crystal & symmetry & functional & incompressibility [GPa] \\
\hline
FeCo$_{4}$Zn$_{3}$ & #123 & MACE-MPA-0 (machine-learned potential) & 164 \\
B$_{4}$Al$_{2}$PSb$_{5}$ & #156 & PBEsol & 87 \\